DFT (r2SCAN) run on ScAl2Ga2N5 (Imm2) finished: lowest optical phonon at the zone centre (negative if imaginary) = 116.0 cm⁻¹
DSH run on KRhSe2 (R-3m) finished: calculated band gap = 2.00 eV
DFT (PBEsol) run on hexagonal SnFe₂La (P6₃/mmc) finished: elastic constant C44 = 28.89 GPa, Poisson's ratio (Hill average) = 0.314, longitudinal speed of sound in a polycrystal = 4.189 km/s, transverse speed of sound in a polycrystal = 2.181 km/s, elastic Debye temperature = 264.8 K
hybrid DFT (HSE06) run on tetragonal Al₅Ni₃Pt₂ (P4/mmm) finished: density of states within about 0.2 eV of the Fermi level = 0.261 states/eV per atom
MS-PBEl run on C7H6N4Se (P-1) (remark: doubtful: it includes the strain energy of another functional's geometry) finished: energy of formation = 0.15 eV per atom
DD-r2SCANH run on monoclinic GaCa₂Se₄ (P2₁/c), lattice fixed to that of Ba₂GaSe₄ finished: calculated smallest direct gap = 2.815 eV
hybrid DFT (HSE06) run on monoclinic Al₂Cd₂SiGeO₈F₂ (C2), [010] axis strained uniaxially by -0.8% finished: calculated band gap = 4.47 eV
DFT (PBEsol) run on tetragonal Sc₂Ba₃O₇ (I4/mmm) (remark: doubtful: the average over energy may be far from the value at the Fermi level itself, and can even change the other way) finished: density of states within about 0.4 eV of the Fermi level = 0.933 states/eV per atom
DFT (LDA) run on orthorhombic InAu₂Co (Pmmm) finished: density of states within about 0.4 eV of the Fermi level = 0.765 states/eV per atom, spin polarisation near the Fermi level = -13.96 %, largest spin moment on one atom = 0.169 μB
DFT (r2SCAN) run on tetragonal AlV₂ (I4/mmm) finished: elastic constant C13 = 102.6 GPa, elastic constant C33 = 248.7 GPa, elastic constant C44 = 124.5 GPa, Poisson's ratio (Hill average) = 0.246, longitudinal speed of sound in a polycrystal = 7.566 km/s, transverse speed of sound in a polycrystal = 4.389 km/s
DFT (PBEsol) run on tetragonal NiCo₈ (I4/mmm) finished: elastic constant C13 = 198.6 GPa, elastic constant C33 = 334.1 GPa, elastic constant C44 = 169.2 GPa, largest spin moment on one atom = 1.653 μB, Poisson's ratio (Hill average) = 0.295, longitudinal speed of sound in a polycrystal = 6.502 km/s
DFT (r2SCAN) run on trigonal CrCuRb₂Cl₆ (P3̄m1), all spins aligned parallel finished: volume = 25.2 Å³ per atom
SOGGA run on Pd5Li (Cmmm) finished: density of states within about 0.2 eV of the Fermi level = 1.180 states/eV per atom
PET-OMat-S (machine-learned potential) run on HfFe5 (F-43m) finished: lowest optical phonon at the zone centre (negative if imaginary) = 146.8 cm⁻¹
r2SCAN+D3(BJ) run on monoclinic AsOF (Cc), under 2 GPa finished: calculated band gap = 4.63 eV
DFT (LDA) run on FeWO4Cl (Pmmn), spins up-up-down-down finished: largest spin moment on one atom = 3.857 μB, energy relative to the parallel start = -29.96 meV per Fe atom